DFT results

Within r²SCAN, Y2GaSbO7 [Imma] is found to have an electron Fröhlich coupling constant of 1.92, a polaronic binding energy of a conduction electron of 120 meV, an electron polaron effective mass of 0.57 m0, a hole Fröhlich parameter α_h of 3.49, a binding energy E_pol of a hole polaron of 223 meV and a polaron-renormalized hole effective mass of 3.0 m0.
YRhB4 [Pbam] was studied in r²SCAN, where its rms displacement of B along the a axis at 298 K equals 0.061 angstrom, its rms displacement u_rms of B along [010] at T = 298 K equals 0.062 angstrom and its u_rms,∥c(B, 298 K) equals 0.069 angstrom.